## Co2 Sc3 Zr2 (space group C2/m)
LDA results
density of states within about 0.2 eV of the Fermi level: 1.088 states/eV per atom

## Pd2 Sb1 Y1 (space group P63/mmc)
EV93 results
density of states within about 0.4 eV of the Fermi level: 0.556 states/eV per atom

## Cl2 Nb1 Se2 (space group P-1), Ti atom occupying a Nb lattice site (Ti_Nb), on 1 of 6 sublattice sites
HSE06+D3(BJ) results
calculated widest gap near the Fermi level: 1.477 eV
calculated gap between filled and empty levels: 1.477 eV
net spin moment of the cell: 1 μB
largest spin moment on one atom: 0.509 μB

## Al3 Ni1 Y3 (space group P-1), Au atom occupying a Ni lattice site (Au_Ni), on 1 of 4 sublattice sites
PBEsol results
substitution energy: -0.5 eV

## LaCu4Al8 (space group Immm), neutral Cu vacancy, 26-atom cell
PBEsol results
density of states within about 0.4 eV of the Fermi level: 0.297 states/eV per atom

## Au2 Rh1 Sr8 (space group C2/m), Pt atom occupying an Au lattice site (Pt_Au), on 1 of 6 sublattice sites
HSE06 results
substitution energy: -0.5 eV

## Pd2 Sb1 Sn4 (space group R-3m), neutral vacant Sn site (Va_Sn) (4-fold site), relative to the pure elements, supercell of 28 atoms
PBEsol results
defect formation energy: 1.0 eV

## Cs2InBr4Cl (space group I4mm)
HSE06 results
volume: 42 Å³/atom

## Pd4AuCu3 (space group P4/mmm), Zn substituting for Cu (site 2 of 3), 1 in 12
PBEsol results
lattice constant a: 3.879 Å
lattice constant c: 7.321 Å
mean distance from the doped site to its 12 nearest neighbours: 2.653 Å
change in volume per atom: 0.281 %

## SrSiO3 (space group Pm-3m), Ti substituting for Sr, 1 in 8
r2SCAN results
remark: doubtful
calculated widest gap near the Fermi level: 3.260 eV
calculated gap between filled and empty levels: 0.520 eV

## Ba4Ti3SnS12 (space group I4mm)
r2SCAN results
volume: 23 Å³/atom

## As2 Ba1 Ir1 (001) surface (space group Cmcm), d_slab = 9.0 Å
LDA results
calculated band gap: 0.0 eV

## In4 P3 Sb1 (space group R3m), neutral vacant P site (Va_P) (site 3 of 3), relative to the pure elements, supercell of 32 atoms
SevenNet-l3i5 (machine-learned potential) results
defect formation energy: 1.3 eV

## Al2 S1 Se2 (110) surface (space group Imm2), d_slab = 10.8 Å
PBEsol results
electron affinity: 4.2 eV

## Mg1 Zn2 Zr1 (110) surface (space group Fm-3m), d_slab = 16.1 Å
r²SCAN+D3(BJ) results
density of states within about 0.2 eV of the Fermi level: 0.393 states/eV per atom

## Au1 Cu5 Pt6 (001) surface (space group Immm), d_slab = 11.6 Å
GAM results
work function: 5.0 eV

## MgRh2PtB (space group P4/mmm), neutral B vacancy, 30-atom cell, from the pure elements
PET-MAD-S 1.6 (machine-learned potential) results
defect formation energy: 0.4 eV

## Na2BeGeSe4 (space group I-4), neutral Se-on-Na antisite (site 2 of 2), 32-atom cell
TM results
remark: doubtful
net spin moment of the cell: 1 μB
largest spin moment on one atom: 0.327 μB

## Se4 Te1 Zr1 (space group P2/m), vanadium atom occupying a Zr lattice site, on 1 of 4 sublattice sites
r²SCAN+D3(BJ) results
net spin moment of the cell: 1 μB
largest spin moment on one atom: 1.542 μB

## Mg2 Pt1 Sr1 (11-20) surface (space group R3m), d_slab = 6.9 Å
vdW-DF3-opt1 results
density of states within about 0.2 eV of the Fermi level: 0.512 states/eV per atom

## Hf1 Nb1 Sn1 (100) surface (space group I4/mmm), d_slab = 8.0 Å
rMS-RPBEl results
remark: doubtful: it includes the strain energy of another functional's geometry
surface energy: 2.0 J/m2

## Ba1 La3 (110) surface (space group P4/mmm), d_slab = 10.5 Å
PBEsol results
surface energy: 0.7 J/m2

## Mo1 S3 Ta1 Te1 (space group Imm2), neutral vacant S site (Va_S) (site 2 of 3), 24-atom host supercell
HSE06 results
remark: doubtful: the cells may differ in a second way, such as a distortion that only some of them made, so their differences needn't come from the stated change
density of states within about 0.4 eV of the Fermi level: 0.290 states/eV per atom

## Cu2 Ga2 S5 Zn1 (space group Cm)
HSE06 results
calculated band gap: 1.7 eV

## Rh2 Zr1 (space group Pnma)
PBEsol results
volume: 16 Å³/atom

## Hf2 Nb2 S5 Te3 (space group Pm), As atom occupying a Te lattice site (As_Te) (site 3 of 3), on 1 of 6 sublattice sites
rev-vdW-DF2 results
density of states within about 0.4 eV of the Fermi level: 0.450 states/eV per atom

## ZrCoPt2 (space group P4/mmm)
r2SCAN results
density of states within about 0.4 eV of the Fermi level: 0.398 states/eV per atom
spin polarisation near the Fermi level: -55.78 %
largest spin moment on one atom: 1.343 μB

## Ba1 Mo1 O4 (001) surface (space group P21/m), d_slab = 22.4 Å
PBEsol results
surface energy: 0.3 J/m2

## B1 Ir1 (space group Cmcm)
MACE-MPA-0 (machine-learned potential) results
volume: 11 Å³/atom

## Li1 Na2 P1 Se4 (space group I-4)
r²SCAN+D3(BJ) results
remark: doubtful: it includes the strain energy of another functional's geometry
energy of formation: -0.9 eV/atom

## Ge2 La1 Li1 (space group Pnma), neutral vacant Ge site (Va_Ge) (4-fold site), relative to the pure elements, supercell of 32 atoms
r²SCAN+rVV10+SOC results
remark: doubtful: it includes the strain energy of another functional's geometry
defect formation energy: 1.9 eV

## Hf2 S1 Se3 (space group P21/m), 2D sheet, 2-layer stack
GLLB-SC results
remark: doubtful
mean electron mass: 0.42 m_e